Calculated properties

revTPSS run on tetragonal FeBaSi4O10 (P4/ncc) finished: calculated band-gap energy = 1.71 eV